* NiPS3 (space group C2/m, no. 12): DFT (LDA) net magnetic moment μ 0.00 μ_B/atom
* ordered WS1.5Se0.5, 2D slab, at the lattice parameters of Re2S3Se: DFT-HSE06 calculated minimum direct band gap 2.329 eV
* Ga4TeSe2S, sheet: HSE06@PBE calculated electronic band gap 2.23 eV
* PdNiAuZn (space group F-43m): DFT-PBEsol average volume per atom 13.7 A^3/atom
* FeMnTi2 (space group P4/mmm, no. 123), +0.75% (001) biaxial strain: DFT-r2SCAN (remark: doubtful) density of states within about 0.2 eV of the Fermi energy 0.648 states/eV per atom, ⟨v_F⟩ 3.619 10⁵ m/s, degree of spin polarisation around E_F -56.96 %, highest spin moment of any atom 1.534 μB
* LiZn5O3F5 (space group R3m): HSE06@PBE calculated minimum direct band gap 3.799 eV
* ordered TiTa1.5Nb1.5C2 (space group P3m1, no. 156), uniaxial strain ∥ [0001]: -1%: optB88-vdW density of states within about 0.4 eV of the Fermi energy 0.578 states/eV per atom, strain energy 1.448 meV atom⁻¹, uniaxial tensile stress (negative in compression) -3.744 GPa
* Na3BrI2 (space group P-3m1, no. 164), +3% (0001) biaxial strain: DFT-PBE average volume per atom 33.2 A^3/atom
* ScGaO3 (space group R3c), +1% biaxial strain in the (0001) plane: DFT-PBEsol average volume per atom 10.8 A^3/atom
* rhombohedral BiBa2SbO6, -1.6% (10-10) biaxial strain: MACE-MPA-0 (machine-learned potential) lowest q = 0 optical phonon frequency ν_opt (minus sign if imaginary) 54.49 cm⁻¹
* ordered Zr0.5Ti0.5O2 (space group C2, no. 5), at the lattice parameters of ZrSnO4: DFT-PBEsol electron effective mass 1.29 m_e
* ScSbSeTe2 (space group R3m, no. 160): DFT (LDA) (remark: doubtful) density of states within about 0.2 eV of the Fermi energy 0.020 states/eV per atom